At the CHGNet 0.3.0 (machine-learned potential) level, cuprite (red copper oxide) (+2.4% (001) biaxial strain, out-of-plane dimension fixed) shows a strain-induced change in total energy of 11.46 meV atom⁻¹ and a half-trace of the in-plane stress tensor (compression negative) of 4.773 GPa.